DFT results

We ran ωB97X-D3(BJ) on the vapor-phase ligand metathesis of RhCl3 with Zn(C2H5)2 giving Rh(C2H5)Cl2 and Zn(C2H5)Cl (remark: a ground state's spin is unsure) and found that its length of the new rhodium–carbon bond in the first reaction product is 1.96 angstrom, its MBO(Rh–C) for the new bond in the first product is 1.03 and its Hirshfeld charge of Rh in the first product is 0.39 e.